Computed values

low-density amorphous structure of InGaZnO4 at 5.53 grams per cubic centimetre, O atom (bonded to 3 In and 1 Ga; to 4 In without the defect; 3.84 Å from the defect) at an O vacancy holding one H (charge -1; as H on metal; the missing O was bonded to 4 In; nearest metals In at 1.9 Å, In at 2.0 Å, In at 2.5 Å, In at 2.7 Å and Ga at 3.6 Å) by r²SCAN (remark: not checked against measurements; a learned potential made the glass; metals trap two of the electrons, and in HSE06 such forms are almost never as stable as charge +1; includes a lasting rearrangement of the glass; without the cell's charged background, about 0.2 eV higher per unit of positive charge; with the core hole its sign may differ) -> initial-state O 1s core-level shift (CLS) from the mean O binding energy in the defect-free film -0.31 eV, initial-state O 1s core-level binding energy shift relative to the same atom in the defect-free structure -0.27 eV
gaseous di-sec-butylamine (HNsBu2), N atom (bonded to H and 2 C), isolated molecule by HSE06 ΔSCF on r2SCAN+rVV10 geometries -> N 1s binding energy (referenced to the vacuum level, calibrated to one measured line) 404.00 eV, N 1s BE shift from N with 3 bonded H neighbors in NH3 vapor -1.52 eV
cubic zinc-blende GaN with 2.08% of the cations substituted by B, stress-free, one quasi-random Ga47BN48 cell by r2SCAN+rVV10 -> Q_Bader(Ga), mean 1.65 e, Q_Bader(B), mean 2.20 e, Q_Bader(N), mean -1.67 e
gas-phase reaction e + In(OH)2 → OH⁺ + In(OH) + 2e by B2GP-PLYP-D3(BJ)//ωB97X-D3(BJ) (remark: not checked against measurements) -> thermochemical reaction threshold ΔE(0 K) 14.59 eV
gas-phase dissociative ionization e⁻ + MeCN → CH2CN⁺ + H + 2 e⁻, parent molecule: acetonitrile by r2SCAN-D4//ωB97X-D3(BJ) -> thermochemical reaction threshold ΔE(0 K) 14.24 eV
a free-standing (110) film of 10 cation layers cut from zinc blende (F-43m) AlN, indexed on a 4.4 × 4.4 × 4.4 Å cell, 2×2 cell, with 3 H2O taken up on each face per 54 Å² cell by one-shot HSE06 on r2SCAN+rVV10 orbitals and geometries (remark: not checked against measurements; sensitive to the arrangement of H; the k-mesh can miss a band edge) -> ionisation energy I (mean of top and bottom faces) 6.01 eV, mean electron affinity of the two faces 2.33 eV, computed energy gap (counting any surface states) 3.68 eV
substitutional As at a top-layer Al site of the Al/Co-terminated CoAl(110) surface by rev-vdW-DF2 (remark: this method missed its lab check on pure metals) -> formation energy of substitutional As at the Al site relative to AsH3(g) − 3/2 H2(g) and Al(s) -1.07 eV, E_segr from a like site at 4.1 Å depth to this site (negative if exothermic) -1.58 eV
substrate-free Hf0.5Zr0.5O2 film 10 cation layers thick, cut parallel to the (101) plane of the tetragonal P42/nmc crystal, indexed on a 3.6 × 3.6 × 5.2 Å cell, Hf and Zr in alternate planes, bare by r2SCAN+rVV10 (remark: not checked against measurements) -> longitudinal surface stress along the 7.16 Å edge of the surface cell (negative if compressive) 5.76 N/m, tension-positive surface stress at right angles to the cell's 7.16 Å side 4.93 N/m, shear surface stress along the 7.16 Å cell edge (absolute value) 0.01 N/m
a-HfO2 (6.7 OH/nm²), reaction [C4H9S]* + Hf(NMe2)4 → NMe2* + [C4H9S]Hf(NMe2)3 (Hf(NMe2)4 = tetrakis(dimethylamido)hafnium) at a full inhibitor layer of butanethiol (bound by BuSH + OH* → C4H9S* + H2O; 3.3 per nm²), 1.19 nm² cell by rev-vdW-DF2//r2SCAN+rVV10 (remark: not checked against measurements; one patch of a glass that a learned potential made) -> energy of the adsorbed products relative to the separated reactants -0.13 eV, ΔE_rxn (separated reactants → separated products) 0.09 eV
NBr + Cl⁺ + 2e⁻ channel in the electron ionization of gas-phase NClBr by B2GP-PLYP-D3(BJ)//ωB97X-D3(BJ) (remark: not checked against measurements) -> thermochemical reaction threshold ΔE(0 K) 14.86 eV
zero-bias MIM junction of FE Hf0.5Zr0.5O2(001) (Pca2_1) with Zr(0001) on both sides, 8 cation planes thick, ordered alloy, hcp Zr strained to fit the film, abrupt single-domain model, polarization counted from cubic fluorite by RPBE on r2SCAN+rVV10 geometries (remark: not checked against measurements; the electrode is strained by up to 6.6%; an electrode reconstructed) -> out-of-plane electric field E_film (negative if opposed to the polarization P) 2.5 MV/cm
the reaction MoOCl4* → MoOCl3* + Cl* on Mo(110) precovered with 5.3 NH per nm², 1.12 nm² cell by RPBE//rev-vdW-DF2 (remark: the layer rearranges into a higher form than its reference, and a lower one may exist; no saddle, as the path falls straight to the products) -> maximum energy along the proposed reaction path, relative to the gas-phase reactant -3.25 eV
gas-phase reaction MoOF4 + Si(NH2)4 → Mo(NHSi(NH2)3)(OH)F4, second reactant: a molecular model of an amino group; surface modeled: silicon nitride by ωB97M-V//ωB97X-D3(BJ) (ωB97X-V for some structures) (remark: not checked against measurements; a species has a lower, rearranged form) -> ΔHr(T = 298 K) 41.5 kJ/mol, Gibbs free energy change for the reaction at 100 °C and 1 bar 103.4 kJ/mol, Gibbs free energy change for the reaction at 200 °C and 1 bar 121.0 kJ/mol, Gibbs free energy change for the reaction at 300 °C and 1 bar 138.6 kJ/mol, Gibbs free energy change for the reaction at 400 °C and 1 bar 156.1 kJ/mol
antiparallel bilayer of WSe2 sliding from AbA BaB to AbA CbC stacking, sites lettered from the bottom, anions in capitals by optB86b-vdW (remark: not checked against measurements) -> lattice constant a (taken from the isolated layer and kept fixed) 3.297 Å
pristine Cu(111), reaction C6H6 → C6H5* + H* (by C-H scission), 0.88 nm² cell, gas at 10 Pa by transition-state theory on optB88-vdW//r2SCAN+rVV10 (remark: r2SCAN+rVV10 missed its lab check on sticking probabilities; assumes that the H is carried off) -> base-10 logarithm of the per-site net rate in s⁻¹ at 150 °C, assuming no competing reactions -10.9, base-10 logarithm of the per-site net rate in s⁻¹ at 250 °C, assuming no competing reactions -8.5, base-10 logarithm of the per-site net rate in s⁻¹ at 350 °C, assuming no competing reactions -6.8, base-10 logarithm of the per-site net rate in s⁻¹ at 450 °C, assuming no competing reactions -5.5
bare Ru(0001) vs. methylated a-SiO2 as a SiOCH model (2.8 nm⁻² Si-CH3, 1.4 nm⁻² OH), initial uptake of (2,4-dimethylpentadienyl)(ethylcyclopentadienyl)ruthenium after the inhibitor acetic acid (100 Pa; a layer with a one-molecule gap in each cell wherever it stays, which leaves SiOCH with none), precursor at 10 Pa by transition-state theory on rev-vdW-DF2//r2SCAN+rVV10 (no better than guessing on published processes) (remark: this method missed its lab check on sticking probabilities; first steps on ideal surfaces, not a film's selectivity; one patch of a glass that a learned potential made; the slab may have a lower form; this approach missed its lab check on selectivity; uptake on Ru(0001) is rough; uptake on SiOCH may be too low) -> log10(R_Ru(0001)/R_SiOCH) for uptake at 250 °C -6.2, log10(R_Ru(0001)/R_SiOCH) for uptake at 350 °C -5.4
H dissociation step SiH3N(C(CH3)(NCH(CH3)2))(CH(CH3)2)(ad) → SiH2N(C(CH3)(NCH(CH3)2))(CH(CH3)2)(ad) + H(ad) on the Ni/Si-terminated NiSi(111) slab by optB88-vdW//rev-vdW-DF2 (remark: the same calculation in rev-vdW-DF2 missed its lab check) -> ETS − EIS, with the adsorbed reactant as initial state 0.33 eV, transition-state energy referenced to the vapour-phase reactant -1.17 eV
cubic zinc-blende Al0.83Sc0.17N with 8.33% of the cations substituted by In, stress-free, one quasi-random Al36Sc8In4N48 cell by DFT-LDA (remark: not checked against measurements) -> cell length a 4.466 Å
(101) surface of α-cristobalite SiO2 with 4.9 Q³ silanols/nm², band of the Si-O stretch of OH bonded to Si (mixed with the motion of the slab's own bonds; one mode per cell) at the reacting site before the step O-HfCl3* + H2O → O-HfCl2(OH)* + HCl (earlier: HfCl4 binds at O-H and loses Cl as HCl), 1.6 nm² cell by rev-vdW-DF2 -> mean bond length ⟨r⟩ of the stretching bonds 1.647 Å
H-terminated Si(100)-(2×1), one H per dimer atom, etch step (*Si)2(*SiH)SiCl + Cl2(g) → (*Si)2SiCl2 + *SiHCl (Cl2 breaking the Si-Si dimer bond), 1.18 nm² cell by transition-state theory on HSE06-D3(BJ)//r2SCAN+rVV10 with a ωB97M-V cluster correction (remark: r2SCAN+rVV10 missed its lab check on barriers; a lower path may exist) -> log10 of the gas-surface reaction rate per open site in s⁻¹ at 1 Torr and 25 °C, gas phase as the initial state -7.4, log10 of the gas-surface reaction rate per open site in s⁻¹ at 1 Torr and 250 °C, gas phase as the initial state -3.0, log10 of the gas-surface reaction rate per open site in s⁻¹ at 1 Torr and 600 °C, gas phase as the initial state -0.6, log10 of the rate constant (s⁻¹) from the adsorbed state at 25 °C -1.8, log10 of the rate constant (s⁻¹) from the adsorbed state at 250 °C 4.2, log10 of the rate constant (s⁻¹) from the adsorbed state at 600 °C 7.5
β-Si3N4 (P63/m), oxygen interstitial, neutral, 1e20 defects/cm³, averaged over directions by PBEsol (partly with r2SCAN force constants) + T-matrix and Boltzmann transport (remark: the same calculation in r2SCAN missed its lab check; this method makes the pure crystal's conductivity far too high) -> Δ(1/κ) at 300 K 3.1 m K/kW
product complex (PC) for the ligand exchange GaF3(g) + Al(CH3)3(g) → Ga(CH3)F2(g) + Al(CH3)2F(g), singlet by r2SCAN-D4//ωB97X-D3(BJ) (remark: not checked against measurements) -> enthalpy at 298 K with respect to the infinitely separated reactants -326.8 kJ/mol
4H-SiC (P63mc), Fe on Si's site, 4H polytype, charge 0, spin 2, on the hexagonal site of Si, about Cs symmetry, nucleus: C with 3 Si at 1.87 to 1.90 Å and 1 Fe at 1.98 Å, 1.98 Å from the atom with the most spin, mean of 2 alike by DD-PBE0 on HSE06 geometries -> isotropic ¹³C hyperfine coupling constant -3.88 MHz, ¹³C anisotropic hyperfine parameter b (A∥ = a + 2b) -2.52 MHz, N↑ − N↓ in the atom's Voronoi cell -0.042 electrons
Al (Fm-3m), Cu-H pair (Cu on Al's site and interstitial H), 108-site supercell, 3.27 Å apart, sharing 2 host neighbours, H beside 4 Al by r²SCAN -> change in relaxation volume upon pair formation 0.0 Å3, maximum host-atom displacement 0.13 Å, net Bader charge of copper -0.84 e, shortest Cu-Al interatomic distance 2.75 Å, offset Δr(Cu) from the lattice site 0.03 Å, net Bader charge of hydrogen -1.17 e
N adatom on Si-terminated tetragonal MoSi2(112) by optB88-vdW//rev-vdW-DF2 (remark: the same calculation in rev-vdW-DF2 missed its lab check; the surface itself rearranges) -> formation energy (reference species: NH3(g), H2(g)) -0.22 eV
2H-MoS2 (P63/mmc), sodium-for-molybdenum substitution, with the pure elements as reservoirs by HSE (remark: a hybrid suits this metal reservoir poorly; not checked against measurements) -> ΔHf (EF = E_VBM + Eg/2) 5.62 eV, lowest-formation-energy charge state at midgap -1 e, formation energy at the VBM for charge state 0 6.22 eV, formation energy at the VBM for charge state -1 6.34 eV
gaseous In2(OtBu)6, from the crystal with space group P-1, 1 formula unit per primitive cell, an ordered model of a disordered crystal by rev-vdW-DF2 -> total dipole moment μ_tot 0.00 D, minimum harmonic wave number 7 cm^-1, mean In-O bond length 2.089 Å
the gas-phase reaction Ca(OiPr)2 → CaH(OiPr) + Me2CO by transition-state theory on PBE0-D3(BJ)//ωB97M-V (remark: not checked against measurements; the saddle lies below the separated products) -> common logarithm of the unimolecular rate coefficient in the high-pressure limit (s⁻¹), 200 °C -4.3, common logarithm of the unimolecular rate coefficient in the high-pressure limit (s⁻¹), 300 °C -0.2, common logarithm of the unimolecular rate coefficient in the high-pressure limit (s⁻¹), 400 °C 2.7
reaction HfF(NH3)(g) + e⁻ → HfF⁻(g) + NH3⁺(g) + e⁻ by B2GP-PLYP-D3(BJ)//ωB97X-D3(BJ) (remark: not checked against measurements) -> thermochemical reaction threshold ΔE(0 K) 10.97 eV
Nb substitution at Mo paired with a neighbouring H adatom, free-standing 2D 2H-MoTe2 by dielectric-dependent range-separated hybrid r2SCAN -> q at EF = E_VBM + Eg/2 0.00 e, highest thermodynamically stable charge state 1 e, q_min (stable charge states) 0.00 e
Rh-Al compound Rh2Al9 (P21/c), r2SCAN structure, axes a < b < c by HSE06 + Boltzmann transport with a constant relaxation time (remark: the same calculation in r2SCAN missed its lab check on Hall coefficients for a constant mean free path) -> ordinary RH at 295 K (low-field limit, directional average, negative if electron-like) 3.15 ×10⁻¹⁰ m³/C
a-InGaZnO (In:Ga:Zn = 2:1:1), O atom (bonded to 3 Ga; 3.35 Å from the defect) at an O vacancy (charge 0; the missing O was bonded to 2 In, 1 Ga and 1 Zn; nearest metals Ga at 1.7 Å, In at 2.0 Å, In at 2.2 Å, Zn at 2.2 Å and Zn at 3.1 Å) by r²SCAN (remark: not checked against measurements; a learned potential made the glass; it may ionize in a larger cell; with the core hole its sign may differ) -> initial-state O 1s core-level shift (CLS) from the mean O binding energy in the defect-free film 0.07 eV, initial-state O 1s core-level binding energy shift relative to the same atom in the defect-free structure -0.05 eV